Simulation summary

| formula | symmetry | system | theory | mass-weighted lattice relaxation ΔQ between the -1 and -2 charge states [amu^½ Å] | largest atom displacement on changing charge state, -1/-2 [Å] |
|---|---|---|---|---|---|
| monoclinic HfO2 | P21/c | Si on Hf's site next to a vacancy of O, on the O site with 3 Hf neighbours at a mean 2.08 Å, net spin 1 μB at charge -1 and 0 μB at charge -2 | DD-r2SCAN | 2.49 | 0.14 |